With rev-vdW-DF2 on r2SCAN+rVV10 geometries, we obtain for the reaction B-C + HF → B-F + H-C of one molecule with one B-C bond in non-crystalline SiBCN with 8 atom % H (represented by Si₂₈B₂₄N₅₄C₈H₁₀) (minimum encountered when sampling such bonds) (remark: the same calculation in r2SCAN+rVV10 missed its lab check on reaction energies; the glass is a bond-switching model; this glass's gap and easiest reactions may be those of defects) a reaction energy (from the free gas and the empty glass, negative if favourable) of -2.11 eV.
Calculations on the reaction of SiCl(CH₃)₃ with HCl to form SiCl₂(CH₃)₂ and CH₄ in the gas phase with CCSD(T)//ωB97X-D3(BJ) yield a reaction enthalpy at 298 K of -98.1 kJ/mol.
With r2SCAN on r2SCAN+rVV10 geometries, we obtain for the 8-cation-layer unsupported (100) slab of anatase TiO₂ (space group I41/amd) ((2×1) surface cell, 4 × (O → NH) substitution per face per 72 Å²) (remark: not checked against measurements; sensitive to the arrangement of H) a magnitude of the difference between its faces' vacuum levels of 0.00 eV.
Calculations on the reaction SiH2Cl2(g) → SiHCl2* + H* (dissociative adsorption) at the two atoms of one dimer (bare Ge and bare Ge) on otherwise H-covered Ge(001)-2×1 (2.56 nm² cell) with transition-state theory on HSE06-D3(BJ)//r2SCAN+rVV10 (remark: r2SCAN+rVV10 missed its lab check on barriers) yield a log10 of the rate of crossing the barrier in s⁻¹ (from the gas at 1 Torr, per free site, 300 °C) of 1.1, a log10 of the rate of crossing the barrier in s⁻¹ (from the gas at 1 Torr, per free site, 400 °C) of 1.1, a log10 of the rate of crossing the barrier in s⁻¹ (from the gas at 1 Torr, per free site, 500 °C) of 1.2, a log10 of the rate constant of crossing the barrier in s⁻¹ (from the adsorbed state, 300 °C) of 7.1, a log10 of the rate constant of crossing the barrier in s⁻¹ (from the adsorbed state, 400 °C) of 7.8 and a log10 of the rate constant of crossing the barrier in s⁻¹ (from the adsorbed state, 500 °C) of 8.3.
With DFT (r2SCAN), we obtain for an In atom (bonded to 5 O; 3.65 Å from the defect) at interstitial H (charge -1; as H on metal; nearest metals Zn at 1.7 Å, Zn at 1.9 Å, Zn at 2.1 Å, Ga at 2.7 Å and Zn at 2.7 Å) in amorphous InGaZnO₄ with a low mass density of 5.53 g cm⁻³ (remark: such values missed their lab check, which had only other elements; a learned potential made the glass; usually not the lowest form at this charge; the sign means little, as η is near 1) a quadrupole coupling C_Q of ¹¹⁵In of 225 MHz and a field-gradient asymmetry η of 0.92.
With r2SCAN+rVV10, we obtain for one HF molecule in Si₂₈B₆P₄O₇₅ glass (a borophosphosilicate with Si, B and P in the atomic proportions 14:3:2) (most stable location in one simulation box, center-to-nearest-atom distance in undisturbed glass: 2.58 Å, shortest contact: H···O 1.56 Å) (remark: not checked against measurements; the glass is a bond-switching model; for the intact gas, which may also react with the glass) a solution energy (from the free gas, negative if bound) of -0.90 eV and a zero-point correction to the solution energy of 0.07 eV.
Calculations on an O atom (bonded to O of the surface; accepting 2 H bonds from O) of adsorbed atomic O on OH-terminated 4H-SiC(0001) (one OH per surface Si atom) (surface coverage 1.02 nm⁻²) with HSE06 ΔSCF on r2SCAN+rVV10 geometries (remark: an idealized termination; at best metastable, as a reacted form is lower; less sure, as electrons probably drifted into a level that the hole pulls down) yield a core-level O 1s binding energy (from the vacuum level of the adsorbate-free surface, calibrated to one measured line) of 536.56 eV.
Calculations on the transition state for Si(OCH₃)₃(CH₂CH₂CH₃) + HOSiH₂OSiH₂OH → Si(OCH₃)₂(CH₂CH₂CH₃)(OSiH₂OSiH₂OH) + CH₃OH in the gas phase (singlet path; path: proton relay through the neighboring OH; second reactant: a molecular model of a pair of neighbouring silanols; surface modeled: silica) with ωB97X-D3(BJ) yield a Si-O distance (breaking bond) of 1.81 Å, a Si-O Mayer bond order (breaking bond) of 0.74, a H-O distance (shorter breaking bond) of 1.19 Å, a H-O Mayer bond order (shorter breaking bond) of 0.49, a H-O distance (longer breaking bond) of 1.33 Å and a H-O Mayer bond order (longer breaking bond) of 0.39.
Calculations on the gas-phase dissociative electron attachment e⁻ + HfEt(NMe2)3 → HfEt(NMe2)2 + NMe2⁻ with B2GP-PLYP-D3(BJ)//ωB97X-D3(BJ) (remark: not checked against measurements) yield a thermochemical threshold energy at 0 K of 3.87 eV.
With one-shot HSE06 on r2SCAN+rVV10 orbitals and geometries, we obtain for a free-standing ZrO₂ slab (parent phase: monoclinic P21/c, orientation: (111), cation layers: 5) (uncovered surfaces) (remark: not checked against measurements) a surface energy (mean of both faces) of 1.2 J/m² and an energy relative to the bulk monoclinic (P21/c) phase of 383.1 meV per cation.
Calculations on HCOOH* → COOH* + H* on Mo(110) precovered with 10.7 O/nm² (cell cross-section 1.12 nm^2) with RPBE//rev-vdW-DF2 (remark: the layer has a lower arrangement that the search missed; the barrier may be far too high, as the path may not begin at the reactant's lowest pose; counts from the reactant's rearranged layer; the top may be too high, as its layer is in a higher form than the reactant's) yield an energy of the transition state less that on the clean surface, both relative to the gas of 1.03 eV.
With DFT (r2SCAN), we obtain for Al on Ga's site near the interface of amorphous Al2O3 on amorphous InGa3Zn2O8 (0.3 Å into the amorphous InGa3Zn2O8 from interface 1, at a site bonded to 4 O) (remark: one site in one model; shallow levels aren't counted) a stable charge across the gap of amorphous InGa3Zn2O8 of 0.00 e.
With r2SCAN+rVV10//PBE0-D3(BJ), we obtain for the gas-phase reaction BH2I → BI + H2 (remark: the same calculation in ωB97M-V missed its lab check on main-group barriers) an activation enthalpy at 298 K (one step) of 345.0 kJ/mol.
Calculations on an O atom (bonded to 1 In and 3 Zn; 2.68 Å from the defect) at interstitial H (charge -1; as a hydroxyl; nearest metals Zn at 2.4 Å, Zn at 2.6 Å, In at 2.7 Å, In at 2.7 Å and Zn at 2.8 Å) in amorphous In-Ga-Zn-O (In:Ga:Zn = 2:1:3) with DFT (r2SCAN) (remark: not checked against measurements; a learned potential made the glass; it may ionize in a larger cell; metals trap two of the electrons, and in HSE06 such forms are almost never as stable as charge +1; includes a lasting rearrangement of the glass; without the cell's charged background, about 0.2 eV higher per unit of positive charge; with the core hole its sign may differ) yield an initial-state O 1s binding-energy shift (relative to its element's mean in the defect-free film) of -0.10 eV and an initial-state O 1s binding-energy shift (relative to the same atom without the defect) of -0.16 eV.
With r2SCAN+rVV10, we obtain for the reaction HfCp(NMe2)3 → C11H22HfN3* + H* (by C-H scission; HfCp(NMe2)3 = (cyclopentadienyl)tris(dimethylamido)hafnium) at a full inhibitor layer of pivalic acid (bound by tBuCOOH → C5H9O2* + ½ H2; 3.8 per nm²) on Ru(0001) (clean surface) (simulation cell cross-section 1.57 nm²) a reacting C-H distance at the transition state of 1.84 Å, a reacting H-Ru distance at the transition state of 1.75 Å and a reacting C-Ru distance at the transition state of 3.36 Å.
With r2SCAN+rVV10, we obtain for CF₃COOH on Si(111) terminated by one H atom per surface Si atom (adsorbed as the whole molecule, 0.87 per square nanometre) (remark: at best metastable, as a reacted form is lower in r2SCAN+rVV10) a net Bader charge on the adsorbate of -0.04 e and a vacuum level shift on adsorption of 0.36 eV.
Calculations on the aqueous cleavage of the Si-O bond of Si(OSiH3)(OH)2-OH (a cluster model of SiO2) by H3PO4 (3 further explicit waters, etchant at 1 mol/L, associative path) with PBE0-D3(BJ)/SMD//B3LYP-D4 (remark: this method missed its lab check; the change with temperature is unreliable) yield a log10 of the Eyring rate per bond in s⁻¹ (80 °C, 1 mol/L of etchant) of 3.2 and a log10 of the Eyring rate per bond in s⁻¹ (160 °C, 1 mol/L of etchant) of 3.0.
With PBE0-D3(BJ)/SMD//B3LYP-D4, we obtain for the cleavage of the Zr–O bond by aqueous F⁻ in the Zr(OH)₃-OZr(OH)₃ cluster model of ZrO₂ (1 M etchant, 3 more waters treated explicitly, bond from the metal to the incoming group forms first) (remark: this method missed its lab check; the metal has fewer neighbors than in many solids, so may react far more easily than its film; the metal may hold too few waters; ωB97M-V's barriers on metals are below measured ones; forms with a further bridge, which can be much lower, were left out) a Gibbs energy barrier at 25 °C (largest rise from the reactants or any minimum reached first, even off the path) of 47.0 kJ/mol and a log10 of the Eyring rate per bond in s⁻¹ (25 °C, 1 mol/L of etchant) of 4.6.
Calculations on the etch step (*N)2(*NH)SiF + H2O(g) → (*N)2SiF(OH)···*NH2 (H2O adding across the Si-N back bond (to *NH)) on β-Si₃N₄(0001) with surface group densities of 6.0 nm⁻² for OH and 6.0 nm⁻² for NH (supercell cross-section 1.50 nm²) with HSE06-D3(BJ)//r2SCAN+rVV10 with a ωB97M-V cluster correction (remark: not checked against measurements; the surface is metastable, as it has a lower form) yield an adsorption energy before reaction (negative if bound) of -0.54 eV and a reaction energy (from the separated reactants to the product) of 0.65 eV.
With rev-vdW-DF2//r2SCAN+rVV10, we obtain for the etch step *W + *OH + HCl(g) → *W-Cl + H2O(g) (HCl turning OH into H2O; once the site has reacted with 1 HCl) on W(110), with half a layer of O in threefold hollows (2×1) (1.13 nm^2 surface supercell) (remark: not checked against measurements) an adsorption energy before reaction (negative if bound) of -0.46 eV, a reaction energy (from the separated reactants to the separated products) of -0.16 eV, a reaction energy (from the separated reactants to the separated products, at the best site found) of -0.41 eV and a reaction energy (from the separated reactants to the adsorbed products, before desorption) of -0.75 eV.
Calculations on the reaction O(g) → O(surface) on O adsorbed on clean diamond C(100)-2×1 with unbuckled dimers, 23.7 atoms/nm² (1.01 nm^2 surface supercell) with r2SCAN+rVV10 (remark: this method missed its lab check on metals; a rebuilt layer, which a real surface needn't reach; r2SCAN+rVV10's magnetism here may be an artefact) yield a mean reaction energy (from zero up to this coverage) of -5.40 eV.
With rev-vdW-DF2 with spin-orbit coupling, we obtain for 2L WS₂ (3R, AbA/BcB) (sites labeled bottom to top, uppercase for anions, carriers induced equally by top and bottom gates, Fermi-Dirac occupations at 300 K, frozen geometry, potential in the vacuum above minus that below, each extrapolated to midway between the highest and lowest atoms) (remark: the same calculation in r2SCAN+rVV10 missed its lab check) an electrostatic potential step with 3×10¹³ holes per cm² of -42.2 mV, an electrostatic potential step with 1×10¹³ holes per cm² of -53.8 mV, an electrostatic potential step with 0.3×10¹³ holes per cm² of -58.5 mV, an electrostatic potential step with no carriers of -60.7 mV, an electrostatic potential step with 0.3×10¹³ electrons per cm² of -54.2 mV and an electrostatic potential step with 1×10¹³ electrons per cm² of -41.6 mV.
Calculations on wurtzite AlN with B on 8.33% of the cation sites ((0001) film at -2% biaxial strain, one quasi-random Al44B4N48 cell, single domain) with DFT-PBEsol (remark: not checked against measurements) yield an elastic constant C11 of 434 GPa, an elastic constant C12 of 171 GPa, an elastic constant C13 of 115 GPa, an elastic constant C33 of 421 GPa and an elastic constant C44 of 109 GPa.
With r2SCAN+rVV10, we obtain for the reaction Si-O + NH3 → Si-NH2 + H-O of one molecule with one Si-O bond in amorphous SiOₓ with x = 1.75 (modelled as Si40O70) (at one 1.61 Å bond picked as typical, with the attacked Si bonded to 4 O, and the leaving O to 2 Si at an angle of 142° to the bond) (remark: this method missed its lab check on reaction energies; the glass is a bond-switching model) a free energy of reaction (each gas at 1 bar, 25 °C) of 1.63 eV, a free energy of reaction (each gas at 1 bar, 400 °C) of 2.24 eV and a free energy of reaction (each gas at 1 bar, 900 °C) of 3.00 eV.
With DFT (r2SCAN), we obtain for the (C_B + C_B) complex in cubic boron nitride (F4̄3m) (charge +1, Cs symmetry, atom: the defect's C with the longer distance to its nearest N, with 3 N as neighbours) a single-atom (Einstein) wavenumber (stiffest axis, with all other atoms held) of 1013 cm-1, a single-atom (Einstein) wavenumber (middle axis, with all other atoms held) of 1005 cm-1 and a single-atom (Einstein) wavenumber (softest axis, with all other atoms held) of 646 cm-1.
With r2SCAN on r2SCAN+rVV10 geometries, we obtain for one N2 molecule in low-density amorphous SiO₂ (at one supercell's bottleneck, with a closest N–O contact of 2.74 Å and its centre 2.66 Å from the nearest atom of the empty host) (remark: not checked against measurements; the glass is a bond-switching model; what the saddle joins is unconfirmed; the barrier is only a lower bound for its path; one of the path's saddles is unconfirmed, so the barrier may be too low) a barrier to permeation (highest point of the easiest path through the glass, relative to the free gas) of 0.14 eV and a barrier to diffusion (highest point of the easiest path through the glass, relative to the lowest site) of 0.22 eV.
Calculations on tetragonal Sn₂Ni₄Sr (I4/mcm) (r²SCAN geometry) with LAK + Boltzmann transport with a constant mean free path (remark: the same calculation in r2SCAN missed its lab check) yield an apparent carrier density from the size of the mean Hall coefficient at 295 K of 5.83 ×10²² cm⁻³ and a Hall mobility at 295 K per nm of mean free path of 0.718 cm²/(V s).
Calculations on the elementary step (CH₃)₂NNH₂* + * → N(CH₃)₂* + NH₂* on Ir(111) with rev-vdW-DF2 yield a N-N distance in the transition state (breaking bond) of 1.90 Å, a magnitude of the transition state's imaginary frequency (rigid slab) of 268 cm-1, a net Bader charge on the adsorbate in the transition state of 0.08 e and a zero-point correction to the forward barrier of -0.09 eV.
With DD-r2SCAN, we obtain for N on O's site next to Si on Hf's site in monoclinic HfO2 (P21/c) (in its lowest form at each charge) (remark: not checked against measurements) a relaxation volume (charge +2, Fermi level at the valence band top) of 0.8 Å³ and a relaxation volume (charge +2, Fermi level at the conduction band bottom) of 3.3 Å³.
With harmonic transition-state theory on RPBE//rev-vdW-DF2, we obtain for the surface reaction SiCl* + H* → HCl* + Si* on the Si-terminated Mo₅Si₃(110) surface a log10 of the forward rate constant in s⁻¹ (200 °C, per site at unit coverages) of -8.7, a log10 of the forward rate constant in s⁻¹ (300 °C, per site at unit coverages) of -4.8, a log10 of the forward rate constant in s⁻¹ (400 °C, per site at unit coverages) of -2.0 and a log10 of the backward rate constant in s⁻¹ (300 °C, per site at unit coverages) of 7.8.
With PBEsol + dilute-defect thermodynamics, we obtain for orthorhombic TiAl₂ (Cmmm) (0.2 at.% Al excess, a < b) (remark: the same calculation in r2SCAN missed its lab check on diffusion in compounds; a lower path may exist) an effective activation energy at 300 °C of diffusion by the divacancy, formation plus migration (along a) of 4.13 eV and an effective activation energy at 300 °C of diffusion by the Ti interstitial, formation plus migration (along a) of 6.10 eV.
Calculations on an O atom (bonded to C, and to Al and Ru of the surface) of intact adsorbed HCHO on bare RuAl(110) (coverage 1.00 per nm²) with RPBE ΔSCF on r2SCAN+rVV10 geometries (remark: its lab check passed, but had no case like this) yield a core-level O 1s binding energy (from the Fermi level, calibrated to one measured line) of 531.15 eV.